Simulation summary

C5H8N2O [P-1] | r²SCAN+rVV10 | C24: -4.5 GPa | C25: 1.5 GPa | C26: 1.3 GPa | C34: -7.9 GPa | C35: 5.6 GPa | C36: 1.4 GPa
tetragonal AlCu2BS4 [I-4] | DFT-r2SCAN | C11: 144 GPa | C12: 76.8 GPa | C13: 83.5 GPa | C33: 154 GPa | C44: 65.0 GPa | C66: 67.2 GPa
monoclinic SnCa5S6 [C2/m] | DFT-r2SCAN | C44: 47.3 GPa | C55: 47.4 GPa | C66: 38.9 GPa | C15: -11.8 GPa | C25: 11.9 GPa | C35: 0.0 GPa
monoclinic ordered Zr0.5Ti0.5Ni [P2_1/m] | DFT-r2SCAN | C46: 5.3 GPa
rhombohedral In2NiGeO6 [R3] | r²SCAN+U | C15: 7.4 GPa
Pd2Pt4Cu [C2/m] | DFT-r2SCAN | C44: 72.8 GPa | C55: 56.7 GPa | C66: 94.7 GPa | C15: -14.7 GPa | C25: 2.3 GPa | C35: 29.2 GPa
Li3In2(PO4)3 [R-3] | DFT-r2SCAN | C11: 163 GPa | C12: 65.9 GPa | C13: 68.5 GPa | C33: 126 GPa | C44: 53.6 GPa | C14: -4.4 GPa
orthorhombic AuCu6Pd5 [Cmmm] | DFT-r2SCAN | C44: 104 GPa | C55: 104 GPa | C66: 17.5 GPa